Within r2SCAN, Zn9Rh2Sr in I41/amd is found to have a net spin moment of 0.0 Bohr magnetons per atom.